DFT results

Compound; Space group; System; Method; Result
Mn-Ru-Pd compound Mn₆RuPd; P6̄m2; +0.75% (0001) biaxial strain; DFT (PBEsol); strain normal to the (0001) plane -0.497 %
tin scandium telluride (SnSc₂Te₄); R3̄m; -; rev-vdW-DF2; formation energy -0.91 eV/atom